| compound | space group | system | functional | remark | harmonic mean of the directional hole effective masses [m0] | measured |
|---|---|---|---|---|---|---|
| MgSrO₄ | C2 | - | GGA-PBEsol | - | 1.776 | - |
| ZrHfO₄ | Pm | periodic 1/1 multilayer | r²SCAN | doubtful | 2.925 | - |
| wurtzite GaP | - | - | r2SCAN-L | - | 0.286 | GaP (cubic, F-43m): hole mass 0.6 m_e |
| Zn₂TeSe | I4̄2d | - | GGA-PBEsol | - | 0.226 | - |
| GaAlRe₂Si₂ | P4mm | periodic 1/1 multilayer | DFT-LDA | doubtful: the gap is so narrow that the bands may be inverted | 0.242 | - |
| Mg4S2SeTe | P-4m2 | - | GGA-PBEsol | - | 0.637 | - |
| Bi₂Zn₂CaBaH₂ | Pm | periodic 2/2 multilayer | r²SCAN | - | 0.106 | - |
| Na₂K₂PoTe | P4mm | periodic 1/1 multilayer | r²SCAN | doubtful | 0.706 | - |
| Ru₂P₂SeS | P1̄ | periodic 4/4 multilayer | GGA-PBEsol | - | 0.595 | - |
| Ag₂CaSrAsP | P3m1 | periodic 1/1 multilayer | TASK | - | 0.118 | - |
| Ba2ZnHgO4 | P2/m | 1 + 1 superlattice | GGA-PBEsol | doubtful | 1.270 | - |
| Bi₂Ga₂SeS | P2/m | periodic 2/2 multilayer | MS0 | - | 0.185 | - |